Q: What does r²SCAN give for Ca<sub>2</sub>Ni<sub>3</sub>Cu intermetallic (R-3m) (element: H)?
A: The average H binding energy at interstitial sites is 0.51 eV atom⁻¹, the volumetric swelling on hydrogen uptake is 13.4 %, the number of H atoms inserted per formula unit is 3, the decomposition energy after filling with hydrogen (negative if stable) is 122 meV/atom and the hydrogen-induced volume expansion per H atom is 4.1 Å³.